formula; space group; system; functional; result
Ba₂MnB₆O₁₂(0001) surface; R3̄; Ba-terminated, with B₃O₆ beneath, from the bulk band edges; r²SCAN+U; EA -0.2 eV
V₀.₂₂₂Cr₀.₇₇₈Si₂; P6₂22; random alloy; r2SCAN meta-GGA; formation energy from the elements -0.3 eV atom⁻¹